DFT results

In substituting for Mo (site 2 of 2) in TaMo2ReSe8 [Pmm2] (1 in 4) was studied in r²SCAN+rVV10, where its density of states within about 0.4 eV of the Fermi level equals 0.386 states/eV per atom, its spin polarisation near the Fermi level equals -9.69 %, its net spin moment of the cell equals 1.163 μB and its largest spin moment on one atom equals 0.656 μB. Ba3LaO4 [Pmn21] was studied in DFT (PBEsol), where its formation energy equals -2.6 eV/atom.